Computed values

crystal; symmetry; case; method; result
BaCaMg2; P4/mmm; on the lattice of BaSrMg2; PBEsol; lowest optical phonon at the zone centre (negative if imaginary) 34.96 cm⁻¹
LaCoBN; #129; -; HSE06; bulk modulus 174 GPa